Compound  Space group  Theory  ΔE<sub>f</sub> [eV per atom]
YFeNiP<sub>2</sub>  I-4m2  r²SCAN  -0.98